We ran hybrid DFT (HSE06) on Gd(OH)S (P21/m) and found that its theoretical Eg (direct) is 4.16 eV.
We ran hybrid DFT (HSE06) on α-LiUO2(PO4) and found that its theoretical Eg (direct) is 4.33 eV, its theoretical band gap with SOC is 4.10 eV and its theoretical smallest same-k valence-to-conduction gap with SOC is 4.10 eV.